First-principles data

CuRh₄Zr₅(110) surface in P4/mmm, 9.3 Å thin film | DFT (r2SCAN) | work function: 3.82 eV
FeHfGe in P4/nmm, neutral Fe antisite on the Ge site (Fe_{Ge}), cell size N_atoms = 24 | PBEsol+DMFT | largest paramagnetic-state d-shell local moment at long times: 0.924 μB | largest instantaneous d-electron local moment: 2.002 μB
Mg4Sc5Rh in P4/mmm | PET-OMAD-S (machine-learned potential) | V/N: 21.3 Å³ per atom
WFeBa₂O₆ double perovskite in Fm3̄m, Fe-site Au (Au_{Fe}), 1 in every 4 substituted | r²SCAN+rVV10 | total spin moment per cell: 12.64 μB | largest local magnetic moment (spin contribution): 3.804 μB
AlIrFeNb in F4̄3m, neutral Nb vacancy (V_{Nb}), cell size N_atoms = 32 | PBEsol+DMFT | largest paramagnetic-state d-shell local moment at long times: 0.756 μB | largest instantaneous d-electron local moment: 1.827 μB
IrTa in P4/mmm, neutral Ta vacancy (V_{Ta}), Ta-rich limit, 32-atom supercell | DFT (PBEsol) | formation energy E_f: 2.82 eV
ilmenite-type SnTiO3 in R-3, sheet, 2 layers | MS2 | VBM depth below vacuum: 4.79 eV
Cu₇Pd₂(101̄0) surface in P3̄1m, 7.8 Å thin film | SevenNet-0 (machine-learned potential) | surface energy per unit area: 1.46 J m⁻²
AlSb (aluminium antimonide) in P6₃/mmc | DFT (r2SCAN) | DOS near EF (about ±0.4 eV): 0.333 states/eV per atom
Os₄Sb₄Te₃S in P1 | MS-PBEl | hole effective mass mh* harmonically averaged over directions: 0.647 m₀
CsCuAs in P-1 | DFT (r2SCAN) | DOS near EF (about ±0.4 eV): 0.597 states/eV per atom
SrCuBi in P-6m2, Sb substituting for Bi, 1 in 8 | PBEsol+SOC | DOS near EF (about ±0.4 eV): 0.300 states/eV per atom
TaO₂F (tantalum dioxide fluoride) in Imma, neutral Ta vacancy (V_{Ta}), vs. pure elements, 32 atoms/cell | MS-B86bl (remark: doubtful: it includes the strain energy of another functional's geometry) | formation energy E_f: 14.85 eV
2H-tantalum disulphide in P6₃/mmc, Ta-site Mg (Mg_{Ta}), 1 in every 8 substituted | DFT (r2SCAN) (remark: doubtful: it includes the strain energy of another functional's geometry) | ΔE_sub: 2.04 eV
CsLiI2 in P4/nmm | MACE-MPA-0 (machine-learned potential) | ΔEf: -1.51 eV atom⁻¹
cubic perovskite NbBaO₃, Nb-site Na (Na_{Nb}), 1 in every 8 substituted | AM05 (remark: doubtful: it includes the strain energy of another functional's geometry) | ΔE_sub: 1.03 eV